Computed values

| Compound | Method | Remark | Minimum thermal conductivity κ_min at 300 K from the Cahill model [W/m·K] | Cahill-Pohl minimum thermal conductivity at high temperature [W/m·K] | Longitudinal speed of sound [km/s] | Shear-wave velocity VS [km/s] |
|---|---|---|---|---|---|---|
| amorphous Ta2O5-ZrO2 (30.5 mol% ZrO2, balance Ta2O5) | r2SCAN+rVV10 | a learned potential made the glass | 0.79 | 0.86 | 4.22 | 2.29 |
| amorphous Si0.77H0.23 (mass density 2.113 g cm⁻³) | r2SCAN+rVV10 | a learned potential made the glass | 1.0 | 1.2 | 6.95 | 4.00 |
| amorphous Al50Si50 oxide | r2SCAN+rVV10 | a learned potential made the glass | 1.2 | 1.4 | 6.40 | 3.67 |
| amorphous Hf0.52Sc0.48O1.09N0.45 | r2SCAN+rVV10 | a learned potential made the glass | 0.99 | 1.1 | 5.38 | 2.79 |
| amorphous Si64N36 at 2.362 g/cm³ | r2SCAN+rVV10 | a learned potential made the glass | 1.2 | 1.6 | 8.34 | 5.08 |
| amorphous Sb30Te38Se32 | r2SCAN+rVV10 | a learned potential made the glass; its conductivities tend to be high | 0.24 | 0.24 | 2.20 | 1.17 |
| amorphous Se49Sb34Ge17 | r2SCAN+rVV10 | a learned potential made the glass; its conductivities tend to be high | 0.29 | 0.29 | 2.42 | 1.32 |
| amorphous Ta2O5-ZrO2 (27.6 mol% ZrO2, balance Ta2O5) | r2SCAN+rVV10 | a learned potential made the glass | 0.78 | 0.84 | 4.10 | 2.25 |
| amorphous P9Se51Te40 | r2SCAN+rVV10 | a learned potential made the glass; its conductivities tend to be high | 0.24 | 0.24 | 2.13 | 1.15 |
| amorphous Ta2O5-TiO2-Bi2O3 (39.7 mol% Ta2O5 and 7.4 mol% Bi2O3, balance TiO2) | r2SCAN+rVV10 | a learned potential made the glass | 0.82 | 0.88 | 4.13 | 2.32 |
| amorphous Hf0.57Al0.43O1.28N0.34 | r2SCAN+rVV10 | a learned potential made the glass | 1.1 | 1.2 | 5.47 | 2.90 |
| amorphous Si42Hf32Ge26 oxide | r2SCAN+rVV10 | a learned potential made the glass; the cells have voids | 0.79 | 0.85 | 4.18 | 2.37 |
| amorphous Te35Si33Ge32 | r2SCAN+rVV10 | a learned potential made the glass; its conductivities tend to be high | 0.44 | 0.45 | 3.47 | 2.01 |
| amorphous Se50Te36Ge14 | r2SCAN+rVV10 | a learned potential made the glass; its conductivities tend to be high | 0.23 | 0.23 | 2.05 | 1.12 |
| amorphous Si73C27 at 2.321 g/cm³ | r2SCAN+rVV10 | a learned potential made the glass | 1.2 | 1.5 | 8.05 | 5.01 |
| amorphous Se47S34Sb19 | r2SCAN+rVV10 | a learned potential made the glass; its conductivities tend to be high | 0.27 | 0.28 | 2.26 | 1.21 |
| amorphous Al54Hf46 oxynitride with 44% N | r2SCAN+rVV10 | a learned potential made the glass | 1.1 | 1.3 | 5.86 | 3.14 |
| amorphous Se68Ge21Te11 | r2SCAN+rVV10 | a learned potential made the glass; its conductivities tend to be high | 0.24 | 0.25 | 2.13 | 1.13 |
| amorphous (In2O3)0.633(SnO2)0.13(ZnO)0.237 | r2SCAN+rVV10 | a learned potential made the glass | 0.90 | 1.0 | 4.96 | 2.46 |
| amorphous C80H20 at 2.796 g/cm³ | r2SCAN+rVV10 | a learned potential made the glass; the glass is under strong stress | 1.9 | 5.6 | 14.8 | 8.98 |
| amorphous In2O3-SiO2-SnO2 (28.6 mol% SiO2 and 12.7 mol% SnO2, balance In2O3) | r2SCAN+rVV10 | a learned potential made the glass | 0.91 | 1.0 | 5.01 | 2.53 |
| amorphous Se41S31Te15As13 | r2SCAN+rVV10 | a learned potential made the glass; its conductivities tend to be high | 0.26 | 0.27 | 2.22 | 1.18 |
| amorphous Te67Si20In13 | r2SCAN+rVV10 | a learned potential made the glass; its conductivities tend to be high | 0.24 | 0.24 | 2.25 | 1.23 |
| amorphous Te48Ge30Sb16Se6 | r2SCAN+rVV10 | a learned potential made the glass; its conductivities tend to be high | 0.28 | 0.28 | 2.44 | 1.33 |
| an amorphous solid of 80.0% TeO2, 15.0% Li2O, 5.0% TiO2 by moles | r2SCAN+rVV10 | a learned potential made the glass | 0.60 | 0.63 | 3.26 | 1.83 |
| amorphous Ta2O5-TiO2 (46.2 mol% TiO2, balance Ta2O5) | r2SCAN+rVV10 | a learned potential made the glass | 0.82 | 0.90 | 4.34 | 2.33 |
| amorphous HfO2-ZrO2-Nb2O5 (20.1 mol% ZrO2 and 5.8 mol% Nb2O5, balance HfO2) | r2SCAN+rVV10 | a learned potential made the glass | 0.92 | 1.0 | 4.89 | 2.50 |
| amorphous PbO-WO3-TeO2 (40 mol% WO3 and 14 mol% TeO2, balance PbO) | r2SCAN+rVV10 | a learned potential made the glass; the cells have voids | 0.42 | 0.43 | 2.47 | 1.33 |
| amorphous SiO2-ZrO2-P2O5 (23.7 mol% ZrO2 and 3.1 mol% P2O5, balance SiO2) | r2SCAN+rVV10 | a learned potential made the glass; the cells have voids | 0.93 | 1.0 | 5.09 | 3.05 |
| amorphous Si88Al12 oxide | r2SCAN+rVV10 | a learned potential made the glass; the cells have voids | 1.1 | 1.2 | 5.93 | 3.63 |
| amorphous H31B27C23N19 at 2.721 g/cm³ | r2SCAN+rVV10 | a learned potential made the glass; the glass is under strong stress | 2.0 | 5.3 | 13.6 | 7.70 |
| amorphous In2O3-Ga2O3-SnO2-ZnO (27.3 mol% SnO2, 21.2 mol% ZnO and 14.4 mol% Ga2O3, balance In2O3) | r2SCAN+rVV10 | a learned potential made the glass | 0.94 | 1.1 | 5.16 | 2.61 |